| crystal | case | theory | remark | smallest Ga-S separation for Ga atoms having 4 neighbors [Å] | longest Ga–S bond length (4-fold coordinated Ga) [Å] | smallest In-S separation for In atoms having 6 neighbors [Å] | longest In–S bond length (6-fold coordinated In) [Å] |
|---|---|---|---|---|---|---|---|
| an α-In2Se3-type monolayer of GaInS3 (S-Ga-S-In-S from the bottom) | relaxed from a polar start, fourfold metal below and sixfold above | r²SCAN+rVV10 | not checked against measurements | 2.19 | 2.37 | 2.50 | 2.73 |